compound; case; method; remark; Zn 1s XPS binding energy shift (initial-state approximation) referenced to the mean of all Zn sites in the defect-free film [eV]; defect-induced initial-state shift in the Zn 1s binding energy of the same atom [eV]
amorphous InGaZnO4; "Zn atom (neighbours O at 1.93, 1.99 and 2.09 Å; H at 1.68 Å; nearest metal Ga at 3.09 Å; 1.68 Å from the defect) at interstitial H (charge -1; as H on metal; nearest metals Zn at 1.7 Å, Ga at 1.7 Å, Zn at 2.7 Å, Ga at 3.2 Å and Ga at 3.2 Å)"; r2SCAN; "not checked against measurements; a learned potential made the glass; usually not the lowest form at this charge; without the cell's charged background, about 0.2 eV higher per unit of positive charge; with the core hole its sign may differ"; 0.21; 0.07